DFT results

Zr at the coincidence interface of Mo(110) with Al-terminated α-Al2O3(0001), most stable site, one solute atom per 0.77 nm², matched at 11:4 surface cells, rotated by 7.1°, Al2O3 strained by 2.4% and -3.9% by DFT-r2SCAN (remark: an idealized interface, with no sites tried inside the Al2O3) => r$_{min}$(Zr–O) measured from the solute 1.97 Å, QTAIM charge of the Zr solute 2.04 e, zirconium solute atomic volume from Voronoi analysis 14.2 Å³